DFT results

- Ta2Mo3CrC6 (space group #156): r²SCAN-L near-Fermi-level density of states (DOS, window half-width ≈ 0.4 eV) 0.456 states/eV per atom
- K3Sb2 (space group #15): r2SCAN shortest interatomic distance d_min 2.798 Å
- La3Pt2 (space group #148): PBEsol near-Fermi-level density of states (DOS, window half-width ≈ 0.4 eV) 0.957 states/eV per atom
- TaW4Mo (space group #164), (11-20)-oriented surface, 11.2 Å film: r2SCAN near-Fermi-level density of states (DOS, window half-width ≈ 0.2 eV) 0.564 states/eV per atom
- AgCu5Zn4 (space group P4/mmm), (101) surface, 11.4 Å film: r2SCAN (remark: doubtful: the k-mesh, or the interpolation on it, may be too coarse) near-Fermi-level density of states (DOS, window half-width ≈ 0.2 eV) 0.245 states/eV per atom
- ordered Sn0.1875Ge0.8125 (space group #8), neutral tin vacancy (V_{Sn}) (site 3 of 3), 48-atom cell: r²SCAN+SOC (remark: doubtful: a label or description may not fit the structure that was computed) near-Fermi-level density of states (DOS, window half-width ≈ 0.4 eV) 0.136 states/eV per atom
- NbPd5Zn (space group #123), aluminum on the zinc site (Al_{Zn}), 1 in 4: r2SCAN near-Fermi-level density of states (DOS, window half-width ≈ 0.4 eV) 0.201 states/eV per atom
- CuAlGe (space group #216), (110)-oriented surface, 4.1 Å film: PBEsol (remark: doubtful) vacuum work function 4.5 eV
- MoVS2Se2 (space group P-6m2), neutral V vacancy, 24-atom cell: r²SCAN+D3(BJ) near-Fermi-level density of states (DOS, window half-width ≈ 0.4 eV) 0.281 states/eV per atom, degree of spin polarisation around E_F 24.84 %, cell spin magnetic moment 1.109 μ_B, maximum local spin moment 0.736 μ_B
- CdO (cadmium(II) oxide), thin film exposing the (10-10) face, about 13 Å thick, with S for the outermost O: PBEsol mean NN distance 2.203 Å, geometric thickness (center to center of the outermost atoms) 11.81 Å, nearest-neighbour distance from a substitution site to the rest of the slab 2.427 Å
- BaCuAs (space group #198), neutral oxygen in an interstitial position (O_{i}), 24-atom cell, from the pure elements: PBEsol formation energy E_f -2.4 eV
- IrCo2Pt (space group #129), silver on the platinum site (Ag_{Pt}), 1 in 8: r2SCAN ΔE_sub 1.0 eV
- Na2CdSnO4 (space group #10), neutral antisite sodium on the tin sublattice (Na_{Sn}), 32-atom cell, from the pure elements: r2SCAN formation energy E_f 5.4 eV
- Nb4AlB (space group #124): PBEsol volume per atom 15 Å3/atom
- Pb2SnS3 (space group #71), (100)-oriented surface, 4.1 Å film: r2SCAN mean NN distance 2.654 Å, distance between the top and bottom atomic planes of the slab 2.124 Å, shortest interatomic distance d_min 2.606 Å
- PtCu4Ga (space group P-3m1), (10-10) surface, 10.8 Å film: SevenNet-l3i5 (machine-learned potential) surface energy γ 1.2 J m-2
- GaAl4AsSb4 (space group R3m), (11-20) surface, 8.6 Å film: HSE06 (remark: doubtful: it includes the strain energy of another functional's geometry) surface energy γ 0.6 J m-2
- SrPd3Au2 (space group P6/mmm), neutral Pd interstitial, 36-atom cell: r2SCAN maximum host-atom displacement Δr_max 0.494 Å
- CuCdAlTe3 (space group #8), (010)-oriented surface, 6.5 Å film: HISS electron affinity χ 4.0 eV
- Si4GeCSn2 (space group #6): MS-B86bl volume per atom 21 Å3/atom
- Y2MnZrS6 (space group #146), neutral antisite zirconium on the yttrium sublattice (Zr_{Y}) (site 2 of 2), 30-atom cell: r2SCAN average outward displacement of the defect's nearest neighbors -0.096 Å, maximum host-atom displacement Δr_max 0.172 Å
- LaGa2Al2 (space group #139), strontium on the lanthanum site (Sr_{La}), 1 in 9: HSE06 near-Fermi-level density of states (DOS, window half-width ≈ 0.4 eV) 0.376 states/eV per atom
- Ta7Mo (space group #47), neutral tantalum vacancy (V_{Ta}) (site 4 of 5), 32-atom cell: PBEsol near-Fermi-level density of states (DOS, window half-width ≈ 0.4 eV) 1.161 states/eV per atom
- Zr2N2O (space group #12), (010)-oriented surface, 8.5 Å film: LDA (remark: doubtful: it includes the strain energy of another functional's geometry) surface energy γ 1.5 J m-2